DFT results

1. a-InGaZnO4 cooled at a rate of 3 × 10¹² K/s, Zn atom (bonded to 4 O at 1.94 to 2.09 Å), defect-free, quenched sample 4: HSE06 on r2SCAN geometries (remark: such values missed their lab check; a learned potential made the glass) electric quadrupole interaction constant C_Q(⁶⁷Zn) 31.2 MHz